DFT results

In experiments on CuGaS2 (I-42d), the density is 4.38 g/cm³ (chalcopyrite, 298 K). chalcopyrite CuGaS2 (I-42d) was studied in DFT-r2SCAN, where its density equals 4.41 g/cm³, its energy above competing phases equals -79 meV/atom and its cohesive energy equals 3.87 eV/atom.
Within r2SCAN+rVV10, PbCd2Br6 (lead cadmium bromide) (No. 166) is found to have a density of 5.49 g/cm³, an energy above competing phases of 31 meV/atom and a cohesive energy of 2.63 eV/atom.
Within DFT-r2SCAN, RhOF (No. 33) is found to have a density of 6.90 g/cm³, a cohesive energy of 4.21 eV/atom and a states at Fermi level of 0.091 per eV per atom.
the Li-Ir-Sn compound LiIrSn4 (No. 140) was studied in DFT-PBE, where its density equals 8.70 g/cm³, its energy above competing phases equals -41 meV/atom, its cohesive energy equals 3.90 eV/atom and its states at Fermi level equals 0.24 per eV per atom.
BeAu2I4 (beryllium gold iodide) (No. 88) was studied in r2SCAN+rVV10, where its density equals 6.20 g/cm³, its energy above competing phases equals 45 meV/atom and its cohesive energy equals 2.73 eV/atom.
In the lab, CaPo (Fm-3m) shows a density of 6.04 g/cm³ (halite type). B1 CaPo was studied in r2SCAN+rVV10, where its density equals 6.02 g/cm³, its energy above competing phases equals -429 meV/atom and its cohesive energy equals 3.96 eV/atom.
Within r2SCAN+rVV10, the La-Pt compound LaPt (No. 51) is found to have a density of 11.58 g/cm³, an energy above competing phases of 115 meV/atom, a cohesive energy of 6.30 eV/atom and a states at Fermi level of 0.70 per eV per atom.
Within DFT-r2SCAN, Na4Pt2B (sodium platinum boride) (No. 139) is found to have a density of 4.31 g/cm³, an energy above competing phases of 109 meV/atom, a cohesive energy of 3.32 eV/atom and a states at Fermi level of 0.27 per eV per atom.